First-principles data

Eu2PBr [R-3m], -1% uniaxial strain along [11-20]; SevenNet-0 (machine-learned potential); strain energy per atom 0.440 meV/atom; uniaxial stress (+ tensile, − compressive) -0.477 GPa
face-centered cubic rhodium, -1% uniaxial strain along [110]; MEAM (force field); strain energy per atom 1.835 meV/atom; uniaxial stress (+ tensile, − compressive) -4.346 GPa
Pd3Cu7 [C2/m], -2.4% uniaxial strain along [001]; MACE-MPA-0 (machine-learned potential); strain energy per atom 4.110 meV/atom; uniaxial stress (+ tensile, − compressive) -4.382 GPa
Ca4GeTe2S3 [C2], -2.4% uniaxial strain along [100], other dimensions held; PBEsol; strain energy per atom 4.921 meV/atom; uniaxial stress (+ tensile, − compressive) -2.644 GPa
PdCo2Pt5Ni2 [P2/m], -1% uniaxial strain along [100]; PET-OMat-S (machine-learned potential); strain energy per atom 1.015 meV/atom; uniaxial stress (+ tensile, − compressive) -2.360 GPa
gold (Au) [Fm-3m], +1.5% biaxial strain in the (111) plane; PBEsol (remark: doubtful); strain energy per atom 2.641 meV/atom
Cd3Hg2ZnTe6 [Cm], +1.5% biaxial strain in the (001) plane; PET-MAD-S 1.6 (machine-learned potential); strain energy per atom 3.122 meV/atom; average in-plane stress (σ_xx + σ_yy)/2 (tensile > 0) 0.973 GPa
lithium azide (LiN3) [R-3m], +2.25% shear strain between [0001] and [1-100]; PBEsol; strain energy per atom -0.262 meV/atom; τ -0.325 GPa
La2Pd3Au4 [Fmmm], -3% biaxial strain in the (100) plane, other dimensions held; PET-OMat-S (machine-learned potential); strain energy per atom 32.83 meV/atom; average in-plane stress (σ_xx + σ_yy)/2 (tensile > 0) -9.337 GPa
Hg5S3Se2 [Cm], +1.6% uniaxial strain along [010]; PET-OMAD-S (machine-learned potential); strain energy per atom 0.893 meV/atom; uniaxial stress (+ tensile, − compressive) 0.670 GPa
Ni5Co2SiGe3 [P3m1], +1.8% shear strain between [1-100] and [11-20]; MACE-MPA-0 (machine-learned potential); strain energy per atom 0.569 meV/atom; τ 0.824 GPa
Ti2NbCu6Al3 [P4/mmm], -0.5% biaxial strain in the (001) plane; PET-OMat-S (machine-learned potential); strain energy per atom 0.231 meV/atom; average in-plane stress (σ_xx + σ_yy)/2 (tensile > 0) -0.529 GPa
CaCuZn2Se4 [I-42m], +1.2% uniaxial strain along [110]; r²SCAN; strain energy per atom 0.303 meV/atom; uniaxial stress (+ tensile, − compressive) 0.269 GPa
SiSn [Cm], -1.5% biaxial strain in the (001) plane; PBEsol; strain energy per atom 4.946 meV/atom; average in-plane stress (σ_xx + σ_yy)/2 (tensile > 0) -1.840 GPa
3R graphite (carbon), +0.75% uniaxial strain along [11-20]; vdW-DF2; strain energy per atom 1.497 meV/atom; uniaxial stress (+ tensile, − compressive) 6.986 GPa
MgLa4Ag2Zn [R-3m], +0.5% uniaxial strain along [0001]; PET-OMat-S (machine-learned potential); strain energy per atom 0.144 meV/atom; uniaxial stress (+ tensile, − compressive) 0.317 GPa